Computed values

At the ωB97X-D3(BJ) level, the product complex of the gas-phase reaction CH3C(O)OH + Si(OH)3(Si(OH)3) → SiH(OH)3 + Si(OH)3(OC(O)(CH3)) (singlet; second reactant: a molecular model of an oxygen vacancy, which is an Si-Si bond; surface modeled: silica) shows a Si–O separation for the bond created by the reaction of 1.68 Å and a MBO(Si–O) for the bond formed during the reaction of 1.05.
According to r2SCAN+rVV10 with PBEsol's Born charges and ε∞, Sr-deficient perovskite SrTiO3 with 1 Sr-site vacancy and 2 Sr-site Y per 4 f.u. (lowest arrangement found, stress-free, space group Pm, pseudocubic axes a ≤ b ≤ c, single domain at 0 K and fixed strain) (remark: this method missed its lab check; the cell is polar, so this may be a frozen ferroelectric's response; omits the quantum motion that keeps real SrTiO3 non-polar) has a differential permittivity along c averaged over fields from −1 to +1 MV/cm of 79.8, an electric-field-induced polarisation in the c direction at 1 MV/cm of 6.97 μC/cm² and a stored energy density at 1 MV/cm along the c axis of 3.39 J/cm³.
At the r2SCAN level, Ru substituting for Al at the metastable form of the coincidence interface of RuAl(110) with O-terminated α-quartz SiO2(0001) (most stable site, one antisite atom per 1.26 nm², matched at 10:6 surface cells, rotated by 0°, SiO2 strained by 1.1% and -1%) (remark: an idealized interface, with no sites tried inside the SiO2; the partner has distorted; the clean interface may be only metastable; the host has moments that may be an artifact; the interface was relaxed in a higher electronic state) shows a distance from the Ru antisite atom to the nearest other Ru atom of 2.46 Å, a shortest Ru-Al interatomic distance around the antisite of 3.01 Å, a net Bader charge of the antisite Ru of 0.04 e, a Hirshfeld magnetic moment of the Ru antisite of 0.09 Bohr magnetons and a Voronoi-partitioned volume per atom for the Ru antisite atom of 14.3 Å3.
At the r2SCAN level, an In atom (bonded to 5 O and 1 H; to 6 O without the defect; 1.93 Å from the defect) at an O vacancy holding one H (charge -1; as H on metal; the missing O was bonded to 2 In, 1 Ga and 1 Zn; nearest metals Zn at 1.7 Å, Ga at 1.7 Å, In at 2.0 Å, In at 2.3 Å and Zn at 3.2 Å) in melt-quenched amorphous InGaZnO4 (quench rate 3 K/ps) (remark: such values missed their lab check, which had only other elements; a learned potential made the glass; it may ionize in a larger cell; metals trap two of the electrons, and in HSE06 such forms are almost never as stable as charge +1) shows a quadrupole coupling constant C_Q of ¹¹⁵In of 190 MHz and an electric-field-gradient (EFG) asymmetry η of 0.52.
According to PBEsol + Boltzmann transport with a constant mean free path, Tl2PdSe2 (Pbam, orthorhombic) (r2SCAN structure, axes c < a < b) (remark: the same calculation in r2SCAN missed its lab check; without dispersion, so weakly bound layers or chains may lie too far apart; it has a gap, or nearly one, in some functional, so may be no metal; so anisotropic that a polycrystal's value can lie far from the mean) has a low-field Hall coefficient R0 for H ∥ a at T = 295 K of -48.3 ×10⁻¹⁰ m³/C, a weak-field ordinary Hall coefficient at 295 K with the magnetic field along the b axis of -177 ×10⁻¹⁰ m³/C, a normal Hall coefficient at 295 K in a weak magnetic field parallel to c (negative for n-type conduction) of -42.4 ×10⁻¹⁰ m³/C and a directional mean of the ordinary Hall coefficient for ωcτ ≪ 1 at 295 K (RH < 0 for electrons) of -89.2 ×10⁻¹⁰ m³/C.
According to r2SCAN (VASP), P replacing Ge at the coherent twin interface with (111) twin plane in Ge (germanium) (Fd-3m, cubic) (charge 0, with its carrier, as in a heavily doped crystal) has a relaxation volume far from the fault of 2.4 Å3.
At the RPBE ΔSCF on r2SCAN+rVV10 geometries level, a C atom (bonded to H, 2 C and Hf) of intact adsorbed HfCp(NMe2)3 on clean (110)-oriented RuAl surface (coverage 1.00 per nm²) (remark: its lab check passed, but had no case like this; partly dissociated, with a bond stretched by over 18%; at best metastable, as a reacted form is lower) shows a C 1s binding energy (referenced to the Fermi level, calibrated to one measured line) of 283.55 eV.
According to r2SCAN+rVV10, one Pd atom on free-standing graphene with a 21.8° tilt boundary of pentagons and heptagons (where it lands) (remark: this method missed its lab check) has a vertical distance from the sheet midplane of 2.03 Å.
At the r2SCAN+rVV10 level, one Na atom on a free-standing 1H-MoSe2 monolayer with a top-bottom Se vacancy pair at the closest possible separation (where it lands) shows a Bader charge of Na of 0.88 e, a Hirshfeld spin population of Na, N↑ − N↓ of 0.00 Bohr magnetons, a net spin moment of 1 Bohr magnetons and a shortest Na–Mo interatomic distance of 3.29 Å.
According to r2SCAN-D4//PBE0-D3(BJ), gaseous Co(Me-amd)2 (Me-amd: N,N'-dimethylacetamidinate) (remark: a ground state's spin is unsure) has an energy of the doublet relative to the quartet of -1.1 kJ/mol.
According to HSE06 ΔSCF on r2SCAN+rVV10 geometries, an O atom (bonded to C, and to Hf of the surface) of intact adsorbed benzaldehyde on HfO2(-111) (monoclinic, hydroxylated, 2.3 terminal OH nm⁻² + 2.3 bridging OH nm⁻²) (coverage 0.76 per nm²) (remark: its lab check passed, but had no case like this) has an O 1s core ionization energy (relative to the vacuum level of the surface with no adsorbate, calibrated using one experimental peak) of 537.98 eV and a ΔEB(O 1s) relative to the substrate line of 2.78 eV.
At the r2SCAN + transition-state theory with r2SCAN vibrations level, the Al adatom on Al-terminated fluorite PtAl2(111) (ideal cut, lowest-energy termination) (remark: this method missed its lab check on pure metals' adatoms) shows a log10 of the surface-defect hopping diffusivity in cm²/s at 300 °C of -9.9, a decimal logarithm of the thickness-weighted surface mass diffusivity δD in cm³/s at 100 °C in the stoichiometric crystal of -26.0, a decimal logarithm of the thickness-weighted surface mass diffusivity δD in cm³/s at 300 °C in the stoichiometric crystal of -20.1 and a decimal logarithm of the thickness-weighted surface mass diffusivity δD in cm³/s at 400 °C in the stoichiometric crystal of -18.4.
At the B2GP-PLYP-D3(BJ)//ωB97X-D3(BJ) level, the gas-phase dissociative electron attachment e⁻ + SiMe3(NCO) → SiMe3⁻ + NCO (remark: not checked against measurements) shows a thermochemical onset at 0 K of 4.69 eV.
At the r2SCAN+rVV10//rev-vdW-DF2 level, the elementary step Ir(C2H5)F5* → IrF5* + C2H5* on IrAl(110) with mixed Al/Ir termination (remark: the same calculation in rev-vdW-DF2 missed its lab check; only an estimate, as no saddle converged) shows an activation energy (Ea) relative to the adsorbed reactant state of 0.84 eV.
At the ωB97M-V//ωB97X-D3(BJ) level, dissociative electron ionisation of an isolated C2F5I molecule into CF2ICF2⁺, atomic fluorine and 2 outgoing electrons (parent molecule: pentafluoroiodoethane) shows a thermochemical onset at 0 K of 13.72 eV.
At the a collision-limit estimate on ωB97M(2)//PBE0-D3(BJ) level, the gas-phase reaction InI2 → InI + I (remark: not checked against measurements) shows an upper bound on log10(k∞/s⁻¹) at 200 °C of 4.5, an upper bound on log10(k∞/s⁻¹) at 300 °C of 6.3 and an upper bound on log10(k∞/s⁻¹) at 400 °C of 7.6.